MnNb₂Pd [No. 123]
functional: r2SCAN meta-GGA
ρλ product along the least favorable axis: 56.8 ×10⁻¹⁶ Ω m²

FeGe₄Ir₂ [No. 12]
functional: r2SCAN meta-GGA
ρλ product along the least favorable axis: 57.3 ×10⁻¹⁶ Ω m²

Ba₂Ca₂Sr₃ [No. 12]
functional: r2SCAN meta-GGA
ρλ product along the least favorable axis: 108 ×10⁻¹⁶ Ω m²

Zr2Rh5ZnB2 [P4/mbm]
functional: r2SCAN meta-GGA
ρλ product along the least favorable axis: 136 ×10⁻¹⁶ Ω m²

CHf₆N₅ [No. 12]
functional: r2SCAN meta-GGA
ρλ product along the least favorable axis: 12.6 ×10⁻¹⁶ Ω m²

Ag₂Au₈Mn [No. 12]
functional: r2SCAN meta-GGA
ρλ product along the least favorable axis: 12.9 ×10⁻¹⁶ Ω m²
transport spin polarisation: 33 %

NiPd4 [R-3m]
functional: r2SCAN meta-GGA
ρλ product along the least favorable axis: 16.0 ×10⁻¹⁶ Ω m²
transport spin polarisation: 9 %

BiSb₅Sc₆ [No. 12]
functional: r2SCAN+rVV10
ρλ product along the least favorable axis: 51.1 ×10⁻¹⁶ Ω m²

Ru2PdAl3 [P4/mmm]
functional: r2SCAN meta-GGA
ρλ product along the least favorable axis: 26.3 ×10⁻¹⁶ Ω m²

CCo₂InMn [No. 123]
functional: r2SCAN meta-GGA
ρλ product along the least favorable axis: 44.7 ×10⁻¹⁶ Ω m²

In₂LaSc [No. 123]
functional: r2SCAN meta-GGA
ρλ product along the least favorable axis: 30.1 ×10⁻¹⁶ Ω m²
transport spin polarisation: -11 %

HfIr₆Mo [No. 123]
functional: r2SCAN meta-GGA
ρλ product along the least favorable axis: 13.9 ×10⁻¹⁶ Ω m²